| compound | space group | system | functional | remark | result |
|---|---|---|---|---|---|
| amorphous ternary oxide containing gallium and zinc in a mole ratio of 2 to 1 | - | H atom (neighbours Ga at 1.54 Å (which has 3 O), Zn at 2.16 Å (4 O); nearest O at 2.37 and 2.79 Å) at interstitial H (charge -1; as H on metal; nearest metals Ga at 1.5 Å, Zn at 2.2 Å, Ga at 2.7 Å, Ga at 3.2 Å and Zn at 3.7 Å) | r2SCAN | such values missed their lab check, which had only other elements; a learned potential made the glass; usually not the lowest form at this charge | NQCC C_Q for ²H 0.080 MHz; quadrupolar asymmetry 0.10 |
| Ni | Fm-3m, no. 225 | under (110)[001] shear, all other stress components relaxed | PBEsol | past the first instability in PBEsol | strain energy at 17.5% shear strain 139.2 meV per atom; strain energy at 21% shear strain 194.7 meV per atom; strain energy at 24.5% shear strain 256.2 meV per atom; strain energy at 28% shear strain 321.3 meV per atom; strain energy at 30% shear strain 357.0 meV per atom; strain energy at 31.5% shear strain 381.2 meV per atom |
| (V_O + H) complex near the interface of a Hf$_{0.5}$Zr$_{0.5}$O$_2$/SiO$_2$ stack on a Si(001) substrate | - | interface 2, first SiO$_2$/Hf$_{0.5}$Zr$_{0.5}$O$_2$ contact, 0.1 Å inside a-Hf$_{0.5}$Zr$_{0.5}$O$_2$ | r2SCAN | one site in one model; the defect moves or rebonds away from this site; includes a wider rearrangement of the stack; a lower structure may be missing; the passivant doesn't stay bonded at the defect; its depth differs with its charge; not checked against measurements | E$_b$ (>0 bound) vs. interstitial H at 4.8 Å in a-Hf$_{0.5}$Zr$_{0.5}$O$_2$, E$_F$ = E$_{VBM}$(Si) 0.16 eV |
| alpha-Al$_2$O$_3$ | - | defect pair of an O monovacancy and a substitutional Y impurity at the Al site, spin state with total moment 1 μB for defect charge -1 and 0 μB for defect charge -2 | r2SCAN | the spin is unsure; a lower electronic state was found; such values missed their lab check | PL band width W(0 K) for hole capture by the -2 state 0.68 eV |
| amorphous InGaZnO4 (cooled at 270 K/ps) | - | O atom (bonded to 1 In, 1 Ga and 2 Zn; 2.81 Å from the defect) at an O vacancy with one H 2.3 Å away (charge -1; as H on metal; the missing O was bonded to 2 In and 2 Zn; the metals nearest to the vacant site are Zn at 1.6 Å, In at 1.8 Å, Zn at 1.9 Å, In at 2.3 Å and Ga at 3.4 Å) | HSE06 on r2SCAN geometries | such values missed their lab check; a learned potential made the glass; it may ionize in a larger cell; metals trap two of the electrons, and in HSE06 such forms are almost never as stable as charge +1 | C_Q (e²qQ/h) of ¹⁷O 3.99 MHz |
| rutile SnO$_2$ | - | defect pair of a substitutional Zn impurity at the Sn site and a substitutional Ta impurity at the Sn site, lowest-energy structure taken separately for each charge | DD-r2SCAN | not checked against measurements | P$_{min}$ (q = -1, E$_F$ at VBM), lowest principal value of the elastic dipole tensor P$_{ij}$ (P > 0 for expansion) -2.6 eV; intermediate principal value of the elastic dipole tensor (positive = expansive) for charge state -1, Fermi level at the VBM -1.4 eV; highest elastic dipole principal value for the defect with charge -1, Fermi level at the top of the valence band (expansion positive) 2.2 eV |
| aqueous oxidation of the Si-B bond of SiH2(OH)-BH3⁻ (a cluster model of boron-doped silicon) by H2O2 with HCl | - | concerted oxidation pathway, 3 extra explicit waters, 1 mol L⁻¹ pre-associated etchant | r2SCAN-D4/SMD//B3LYP-D4 | this method missed its lab check | ΔG(separated reactants → reactant complex) at 25 °C -1.7 kJ/mol; relative Gibbs energy of the TS referenced to separated reactants (Si-O forms, B-O forms, Si-B breaks, O-O breaks, H transfers, 25 °C) 58.1 kJ/mol; free energy of the product complex with respect to the isolated reactants at 25 °C -490.2 kJ/mol |
| amorphous In-Ga-Zn-O (In:Ga:Zn = 2:3:1) | - | Ga atom (bonded to 5 O; 2.61 Å from the defect) at an O vacancy (charge +2; the missing O was bonded to 1 In, 1 Ga and 1 Zn; nearest metals Zn at 2.3 Å, In at 2.4 Å, Ga at 2.6 Å, In at 3.0 Å and In at 3.2 Å) | LAK on r2SCAN geometries | such values missed their lab check; a learned potential made the glass; includes a lasting rearrangement of the glass | ⁷¹Ga quadrupole coupling constant (C_Q) -15.9 MHz |